{"compound": "MgMn2Te3", "space_group": "Cmc21, No. 36", "method": "r²SCAN+rVV10", "total magnetic moment per atom [μ_B/atom]": 0.0}
{"compound": "HfSnF8", "space_group": "Cmmm", "method": "HSE06", "computed smallest direct band-gap energy Eg,dir [eV]": 6.61}